Computed values

r²SCAN+rVV10 run on Cu (111), bare, reaction [C6H6N]* + Hf(NO3)4 → NO3* + [C6H6N]Hf(NO3)3 at a full inhibitor layer of aniline (bound by aniline → C6H6N* + ½ H2; 5.4 per nm²), less one molecule per cell,, in-plane cell area 1.48 nm² (remark: a surface atom is drawn up, over an unknown barrier; an unconfirmed saddle) finished: Bader charge of the reacting Cu atom at the transition state = 0.63 e, Bader charge of the reacting N atom at the transition state = -1.23 e, Bader charge of the reacting Hf atom at the transition state = 2.62 e